Simulation summary

1. Sc4Hf3O12 in P1: DFT (r2SCAN) average QTAIM atomic volume of Sc 8.5 Å3, average QTAIM atomic volume of Hf 9.9 Å3, average QTAIM atomic volume of O 13.0 Å3
2. triclinic C12H11HgI2N9O in P-1: r2SCAN+rVV10 average QTAIM atomic volume of Hg 25.6 Å3, average QTAIM atomic volume of C 9.2 Å3, average QTAIM atomic volume of O 21.5 Å3, average QTAIM atomic volume of N 13.0 Å3, average QTAIM atomic volume of H 5.7 Å3, average QTAIM atomic volume of I 51.1 Å3
3. trigonal CsRb2H3 in P-3m1: r2SCAN+rVV10 average QTAIM atomic volume of Cs 41.3 Å3, average QTAIM atomic volume of Rb 32.1 Å3, average QTAIM atomic volume of H 20.5 Å3
4. TaNiRuRh in Pmmm: DFT (r2SCAN) average QTAIM atomic volume of Ta 12.2 Å3, average QTAIM atomic volume of Ni 11.6 Å3, average QTAIM atomic volume of Ru 15.4 Å3, average QTAIM atomic volume of Rh 15.6 Å3
5. monoclinic KAgBr4 in C2/c: r2SCAN+rVV10 average QTAIM atomic volume of K 22.1 Å3, average QTAIM atomic volume of Ag 19.1 Å3, average QTAIM atomic volume of Br 35.8 Å3
6. monoclinic Ba7Pd5 in C2/m: DFT (r2SCAN) average QTAIM atomic volume of Ba 33.2 Å3, average QTAIM atomic volume of Pd 42.0 Å3
7. monoclinic Ba5Au4 in P2_1/c: DFT (r2SCAN) average QTAIM atomic volume of Ba 31.8 Å3, average QTAIM atomic volume of Au 41.5 Å3
8. beta-Rb2C2O4: DFT (r2SCAN) average QTAIM atomic volume of Rb 24.8 Å3, average QTAIM atomic volume of C 5.5 Å3, average QTAIM atomic volume of O 16.9 Å3